Calculated properties

Task: estimate the CCSD(T)-corrected RPA+rSE//r2SCAN+rVV10 result for Mo(CO)6 adsorbed on α-cristobalite SiO2(101) with 2.4 OSiMe3 and 2.4 OH per nm² (coverage 0.61 per nm², intact) (remark: not checked against measurements; one of several forms of this termination).
Answer: adsorption energy E_ads (negative = exothermic) -0.51 eV

Task: estimate the PBEsol + Landauer transport result for the Σ37 (610)[001] symmetric tilt grain boundary in bcc Mo (remark: the same calculation in r2SCAN missed its lab check).
Answer: area-specific resistance 0.488 fΩ m², average electron reflection coefficient 38.3 % and conductance per area from the Landauer formula 0.7855 ×10¹⁵ S/m²

Task: estimate the r2SCAN meta-GGA result for vacancy-mediated Ni diffusion on the Cu sublattice in copper (path: the lowest for long-range travel) (remark: a rival form or path lies close; the same calculation in PBEsol missed its lab check).
Answer: minimum eigenvalue of ΔPij = Pij(saddle) − ⟨Pij(ground state)⟩, averaged over orientations, P being the elastic dipole tensor (positive for expansion) -0.4 eV, second-largest eigenvalue of the migration dipole tensor P_sad − ⟨Pgs⟩, ground state averaged over its orientations, positive sign for dilation -0.4 eV and largest principal value of the saddle-point elastic dipole tensor relative to the orientationally averaged ground-state dipole tensor (positive for lattice expansion) 6.0 eV

Task: estimate the DFT (PBEsol) result for a Br interstitial defect in zinc-blende SiGe (ordered alloy, at the energy minimum of the migration path) (remark: a rival form or path lies close; not checked against measurements).
Answer: minimum eigenvalue of the elastic dipole tensor P(q = +1), electron chemical potential at the VBM (positive for a defect that expands the host) 5.4 eV, elastic dipole tensor, middle principal component, q = +1, EF at VBM, positive if the defect expands the lattice 7.6 eV and P_max(q = +1, EF = E_VBM), largest eigenvalue of the elastic dipole tensor (positive = expansion) 26.9 eV